Calculated properties

hexagonal CrVN₂ [P6₃/mmc]
functional: PET-OMat-S (machine-learned potential)
bulk modulus B0: 307 GPa

tetragonal Li₆O₂ClI [P4/mmm]
functional: GGA-PBE
bulk modulus B0: 48 GPa

orthorhombic InRu₆La₂Si₃ [Pmm2]
functional: MACE-MPA-0 (machine-learned potential)
remark: doubtful: it relaxed to a cell whose proportions differ from the given one's by over 8%
bulk modulus B0: 132 GPa

trigonal NbTi₂N₃ [P3̄m1]
functional: SevenNet-l3i5 (machine-learned potential)
bulk modulus B0: 283 GPa

tetragonal VWN₂ [P4/mmm]
functional: GGA-PBEsol
remark: doubtful
bulk modulus B0: 368 GPa

orthorhombic AlRuTaTi [Pmmm]
functional: PET-OMat-S (machine-learned potential)
bulk modulus B0: 169 GPa

Ge (germanium)
functional: GGA-PBE
bulk modulus B0: 61 GPa
observed: bulk modulus = 76 GPa (diamond)

trigonal VTaC₂ [P3m1]
functional: PET-OMat-S (machine-learned potential)
bulk modulus B0: 197 GPa